hybrid DFT (HSE06) run on orthorhombic CoAl2TeO8 (Cmmm, no. 65) finished: net spin moment = 0.08 μ_B/atom
DFT (r2SCAN) run on monoclinic CrFe2PtPd2 (C2/m, no. 12) finished: net spin moment = 1.70 μ_B/atom
DFT (r2SCAN) run on cubic CrMnIrSi(110) slab (F-43m, no. 216), film thickness 6.2 Å finished: net spin moment = 1.68 μ_B/atom
TASK run on BaMnWO6 (P312), (11-20) surface, 10.2 Å film finished: net spin moment = 0.33 μ_B/atom
DFT (r2SCAN) run on RbCrVCl6, (11-20) film, about 9 Å thick, with F for the outermost Cl finished: net spin moment = 0.67 μ_B/atom
DFT (r2SCAN) run on tetragonal EuFe2Si2(101) slab (I4/mmm, no. 139), film thickness 3.6 Å finished: net spin moment = 2.12 μ_B/atom
GAM run on triclinic Ba2IrBiO6 (P-1, no. 2) finished: net spin moment = 0.20 μ_B/atom
DFT (PBEsol) run on hexagonal YFe6Si6 (P6/mmm, no. 191) finished: net spin moment = 0.50 μ_B/atom